Computed values

Compound & Symmetry & Case & Functional & Remark & Result \\
\hline
PtNiTe2 & R3m & +2.25% biaxial strain in the (0001) plane & PBE+D3(BJ) & - & DOS within ~0.2 eV of E$_F$ 0.539 states/eV per atom; average electron speed at the Fermi level 6.754 10⁵ m/s; E$_{strain}$ 10.30 meV atom⁻¹; mean in-plane stress (negative in compression) 3.593 GPa \\
Cd1 Cu1 O2 & P4mm & at the lattice parameters of CdSnO$_2$ & PBE+D3(BJ) & doubtful & DOS within ~0.2 eV of E$_F$ 0.259 states/eV per atom \\
As1 Cd1 P1 Zn2 & P4mm & at the lattice parameters of PbZn$_2$PAs & DFT-PBE & - & DOS within ~0.2 eV of E$_F$ 0.262 states/eV per atom \\
Ge1 La1 Pt2 Si1 & Pmm2 & biaxially strained by +1.5% in the (100) plane & BLYP & - & DOS within ~0.2 eV of E$_F$ 0.551 states/eV per atom \\